Crystal	Space group	Theory	Volumetric mass density [g cm⁻³]
AlI4Li	I-4	LDA	4.25